First-principles data

Formula & Space group & Method & Result \\
\hline
Yb3Pt2Ga9 & Immm & r²SCAN & Pt-site V_zz -8.47 ×10²¹ V/m²; EFG asymmetry (Pt) 0.61 \\
SrPd3AuIn & P-6m2, hexagonal & r²SCAN & Au-site V_zz -26.1 ×10²¹ V/m²; EFG asymmetry (Au) 0.00; absolute value of the nuclear quadrupole coupling constant of gold 345 MHz; highest nuclear quadrupole resonance frequency of gold 172 MHz \\
La6Ir3Pt & P21/m, monoclinic & r²SCAN & Pt-site V_zz -13.4 ×10²¹ V/m²; EFG asymmetry (Pt) 0.05 \\
Y4C2P & Cmcm & r²SCAN & C-site V_zz 0.36 ×10²¹ V/m²; P-site V_zz -3.35 ×10²¹ V/m² \\